Computed values

crystal & case & functional & remark & result \\
\hline
the reaction CO2* → CO* + O* on Ir(111) precovered with 7.8 CO per nm² & 1.03 nm² cell & rev-vdW-DF2 & this method missed its lab check on clean surfaces' barriers; the layer rearranges into a higher form than its reference, and a lower one may exist & activation energy from the adsorbed reactant 0.97 eV; reverse activation energy relative to the separately adsorbed products 1.00 eV; transition-state energy referenced to the vapour-phase reactant 0.81 eV; transition-state energy relative to that on the clean surface, both referenced to the gas phase 0.49 eV \\
elementary step BH$_{3}$(ad) → BH$_{2}$(ad) + H(ad) on acac-modified Mo(321) (ligand density 1.8 nm⁻²) & 1.67 nm² cell, acac: acetylacetonate & r2SCAN+rVV10//rev-vdW-DF2 & the same calculation in rev-vdW-DF2 missed its lab check on clean surfaces' barriers; the layer has a lower arrangement that the search missed & activation energy from the adsorbed reactant 0.04 eV; reverse activation energy relative to the separately adsorbed products 0.87 eV \\
the reaction Al(CH3CH(CH2)CH3)(CH2CHCH2)* → Al(CH3CH(CH2)CH3)* + CH2CHCH2* on Al-terminated NiAl(100) & - & rev-vdW-DF2 & this method missed its lab check & activation energy from the adsorbed reactant 0.53 eV \\
reaction Rh(cyclo[CH2CH2CHCHCH2CHCHCH])(acac)* → Rh(acac)* + cyclo[CH2CH2CHCHCH2CHCHCH]* on Rh(100) & acac: acetylacetonate & rev-vdW-DF2 & this method missed its lab check; only an estimate, as no saddle converged & activation energy from the adsorbed reactant 1.21 eV \\
reaction HfCpNCl* → HfNCl* + (Cp)* on Hf/N-terminated HfN(100) & - & r2SCAN+rVV10//rev-vdW-DF2 & the same calculation in rev-vdW-DF2 missed its lab check; the saddle has no imaginary mode on a rigid slab; close to its periodic image, so may depend on the cell's size; the barrier may be too low, as DFT didn't follow the whole path; DFT didn't follow the whole path & activation energy from the adsorbed reactant 1.47 eV \\
SiCl$_{4}$* → SiCl$_{3}$* + Cl* on the Si-terminated tetragonal MoSi$_{2}$(112) surface with 2.4 (CH$_{3}$)$_{3}$CN/nm² preadsorbed & lateral cell area: 1.65 nm² & optB88-vdW//rev-vdW-DF2 & the same calculation in rev-vdW-DF2 missed its lab check on clean surfaces' barriers; the barrier may be too high, as the path starts above the reactants' lowest state; the surface itself rearranges; the layer rearranges into a higher form than its reference, and a lower one may exist; the barrier may be too low, as DFT didn't follow the whole path & activation energy from the adsorbed reactant 1.55 eV; transition-state energy referenced to the vapour-phase reactant 0.99 eV \\
dissociation of adsorbed MoF$_{5}$ into adsorbed MoF$_{4}$ and F on the Mo-covered, Si-terminated Mo$_{3}$Si(110) surface (17.7 Mo nm⁻²) & lateral cell area: 1.35 nm² & optB88-vdW//rev-vdW-DF2 & the same calculation in rev-vdW-DF2 missed its lab check on clean surfaces' barriers; an adsorbed state may be short-lived; it may split as it lands; further bonds break past the saddle & activation energy from the adsorbed reactant 0.01 eV \\
the reaction CH2CHCC* → CHCHCC* + H* on Al-terminated Ni2Al3(10-11) & - & r2SCAN+rVV10//rev-vdW-DF2 & the same calculation in rev-vdW-DF2 missed its lab check & activation energy from the adsorbed reactant 1.47 eV \\
Al(acac)(CH$_{3}$)$_{2}$* → Al(CH$_{3}$)$_{2}$* + acac* on the Al/Ru-terminated RuAl(110) surface & acac: acetylacetonate & RPBE//rev-vdW-DF2 & - & activation energy from the adsorbed reactant 1.14 eV; transition-state energy referenced to the vapour-phase reactant 1.19 eV \\
CH$_{3}$OH* → CH$_{3}$O* + H* on ethylbenzene-precovered Ru(10-15) (1.8 molecules/nm²) & 1.69 nm² cell, PhEt: ethylbenzene & rev-vdW-DF2 & this method missed its lab check on clean surfaces' barriers & activation energy from the adsorbed reactant 0.34 eV; reverse activation energy relative to the separately adsorbed products 1.41 eV \\
reaction HCO* → CO* + H* on Al-terminated D023-ZrAl$_{3}$(110) & - & optB88-vdW//rev-vdW-DF2 & the same calculation in rev-vdW-DF2 missed its lab check; the barrier may be too low, as DFT didn't follow the whole path & activation energy from the adsorbed reactant 1.18 eV \\
reaction Co(acac)2* → Co(acac)* + acac* on Si-terminated CoSi2(111) precovered with 2.7 acac per nm² & 1.49 nm² cell, acac: acetylacetonate & r2SCAN+rVV10//rev-vdW-DF2 & the same calculation in rev-vdW-DF2 missed its lab check on clean surfaces' barriers; an adsorbed state may be short-lived; the barrier may be far too high, as the path may not begin at the reactant's lowest pose; the layer rearranges into a higher form than its reference, and a lower one may exist; the search may have missed a lower arrangement of the layer; may be bound too weakly, as this method favours another spin & activation energy from the adsorbed reactant 1.40 eV \\
the reaction Al(Me-amd)* → Al* + Me-amd* on Al/Cu-terminated θ-CuAl2(101) & Me-amd: N,N'-dimethylacetamidinate & rev-vdW-DF2 & this method missed its lab check & activation energy from the adsorbed reactant 0.53 eV \\
reaction SiH$_{2}$Cl$_{2}$* → SiHCl$_{2}$* + H* on Ni-terminated δ-Ni$_{2}$Si(100) (axes b < a < c) precovered with 2.9 CH$_{2}$CHCH$_{2}$ per nm² & lateral cell area: 1.05 nm² & RPBE//rev-vdW-DF2 & the layer rearranges into a higher form than its reference, and a lower one may exist; the top lies below the separated reactants or products & activation energy from the adsorbed reactant 0.05 eV; reverse activation energy relative to the separately adsorbed products -0.05 eV; transition-state energy referenced to the vapour-phase reactant 0.01 eV; transition-state energy relative to that on the clean surface, both referenced to the gas phase 0.94 eV \\
I transfer from adsorbed SiClI to the Ni/Si-terminated NiSi(010) surface (unit cell with b < a < c) to give SiCl* and I* & - & rev-vdW-DF2 & this method missed its lab check & activation energy from the adsorbed reactant 0.21 eV \\
the reaction CCO* → C2* + O* on Al/Cu-terminated η2-CuAl(001) (axes b < c < a) & - & r2SCAN+rVV10//rev-vdW-DF2 & the same calculation in rev-vdW-DF2 missed its lab check; the surface itself rearranges & activation energy from the adsorbed reactant 0.90 eV \\
elementary step CHCHCHCHC(ad) → CHCHCHC(ad) + CH(ad) on HfSi(210) terminated by Si atoms (axis order b < c < a) & - & rev-vdW-DF2 & this method missed its lab check; the barrier may be too low, as DFT didn't follow the whole path & activation energy from the adsorbed reactant 1.11 eV \\
reaction Ti(N(CH3)2)2Cl2* → Ti(N(CH3)2)2Cl* + Cl* on Al-terminated Al3Ti(110) precovered with 5.0 C2H5 per nm² & lateral cell area: 1.4 nm² & RPBE//rev-vdW-DF2 & only an estimate, as no saddle converged; the reactant is unbound in this method, so this means little & activation energy from the adsorbed reactant 2.17 eV \\